Calculated properties

lanthanum orthoarsenate (space group I4₁/amd) was studied in PBEsol, where its enthalpy of formation equals -2.30 eV atom⁻¹. Measurements on LaAsO4 (P21/c) find a formation enthalpy of -1556.9 kJ/mol (298 K). Rh₂AgCu intermetallic (space group P1) was studied in PBEsol, where its atomic volume equals 13.9 A^3/atom. Within r2SCAN, ordered Ge₀.₂₅Si₀.₇₅ (space group P6̄m2) is found to have a calculated max. energy gap near EF of 0.554 eV and a calculated electronic gap between occupied and empty levels of 0.554 eV. Within PBE, HfZrSi2O8 (space group I-4m2) is found to have an atomic volume of 11.1 A^3/atom. Within r2SCAN, Mg replacing Al (site 5 of 6) in Al₆As₅P (space group Pm) (1/12 substitution) is found to have a lattice parameter along the a axis of 6.904 Å, a lattice constant b of 4.022 Å, a c-axis length of 9.836 Å, an average bond length at the dopant site (4 nearest neighbors) of 2.539 Å and a lattice volume change on a per-atom basis of 1.406 %. Within SevenNet-l3i5 (machine-learned potential), Co replacing Fe in iron nickel boride (FeNi₃B₄) (space group Pm) (1/4 substitution) is found to have a substitution energy E_sub of -0.01 eV. The (0 1 0) face of Fe₃Co intermetallic (space group Cmmm) (7.9 Å slab) was studied in PBE, where its magnetic moment per atom equals 2.35 μB/atom. Within r2SCAN+rVV10, an atomically thin sheet of 3R-molybdenum(IV) selenide (5-layer) (remark: doubtful) is found to have a VBM depth below vacuum of 5.20 eV. Within RPBE+D3, ordered InP₀.₅Sb₀.₅ (space group P3m1) is found to have an atomic volume of 31.0 A^3/atom. Within GFN1-xTB (tight binding), an atomically thin sheet of Mo₃S₂Se₄ (remark: doubtful: the cell and its end members may not have kept one structure) is found to have a mixing enthalpy ΔH_mix with respect to MoSe₂ and MoS₂ in the same 2D structure of -13.15 meV/atom. ordered Ta₀.₂₅Nb₀.₇₅Co₂ (space group R3m) was studied in PBE, where its average DOS within approximately ±0.4 eV of the Fermi level equals 1.475 states/eV per atom. Within rev-vdW-DF2, WPtPd intermetallic (space group Imm2) (remark: doubtful: it includes the strain energy of another functional's geometry) is found to have an enthalpy of formation of -0.25 eV atom⁻¹. The (0 1 0) face of titanium niobium silicide (TiNbSi₄) (space group Amm2) (5.3 Å slab) was studied in PBEsol, where its average nearest-neighbour interatomic distance equals 2.486 Å, its separation of the film's two opposite outermost atomic planes equals 3.794 Å and its minimum nearest-neighbour distance equals 2.391 Å. Within PBEsol, iron nickel boride (FeNiB₂) (space group P2₁/m) is found to have an atomic volume of 7.7 A^3/atom. Ga₈N₃P₅ (space group I4/mmm) was studied in LDA (remark: doubtful: it includes the strain energy of another functional's geometry), where its enthalpy of formation equals 0.14 eV atom⁻¹. An atomically thin sheet of BiSbSeTe₂ (space group C2/m) (1L) was studied in HSE06@PBE, where its calculated VBM–CBM gap equals 1.16 eV.